DFT results

## Ga<sub>2</sub>Al<sub>3</sub>P<sub>5</sub> (R3m)
r²SCAN results
average volume per atom: 20.4 Å^3/atom

## Rb<sub>2</sub>MgFeH<sub>6</sub> (P-3m1)
DFT-LDA results
average volume per atom: 13.8 Å^3/atom

## RaBi<sub>2</sub>O<sub>6</sub> (C2/m)
r²SCAN results
average volume per atom: 18.2 Å^3/atom

## H<sub>6</sub>SeSBr<sub>2</sub> (R3m)
rev-vdW-DF2 results
remark: doubtful: it relaxed to a cell whose proportions differ from the given one's by over 8%
average volume per atom: 15.7 Å^3/atom